{"compound": "(01-12) surface of α-AlF3 at its hexacoordinate site", "system": "reaction Al(CH3)2* + F* → Al vacancy + AlF(CH3)2(g) at a top Al atom (originally bonded to 6 F), 1.92 nm² cell", "method": "HSE06-D3(BJ)//r²SCAN+rVV10", "remark": "not checked against measurements", "ΔE_des of the etch product [eV]": 3.89}
{"compound": "F-covered monoclinic HfO2(-111), 18.3 F atoms/nm²", "system": "reaction Hf(Me2amd)3* + F* → Hf vacancy + HfF(Me2amd)3(g) (Me2amd = N,N'-dimethylacetamidinate) at a top Hf atom (originally bonded to 6 F; already out on the surface, 6.3 Å from its lattice site), in a rebuilt form of the surface, 1.31 nm² cell", "method": "HSE06-D3(BJ)//r²SCAN+rVV10", "remark": "not checked against measurements; the surface has many rebuilt forms, and lower ones may exist; the surface is metastable, as it has a lower form", "ΔE_des of the etch product [eV]": 4.05}